First-principles data

HfO2 in Pca21, C on O's site next to Ti on Hf's site, charge +2, at a 3-fold site of O, C1 symmetry; PBEsol at r2SCAN's lattice; interatomic distance d_C–O from the defect C, averaged over 2 adjacent O atoms: 1.462 Å
α-Al2O3 in R-3c, C on Al's site next to La on Al's site, charge 0, C1 symmetry; HSE06 at r2SCAN's lattice; interatomic distance d_C–O from the defect C, averaged over 2 adjacent O atoms: 1.332 Å